TaCr2N [Cmmm] was studied in HSE, where its lowest optical phonon at the zone centre (negative if imaginary) equals 130.6 cm⁻¹. CaSr3S4 [P4/mmm] (biaxially strained by +1.5% in the (100) plane) was studied in r²SCAN, where its static permittivity equals 12.0.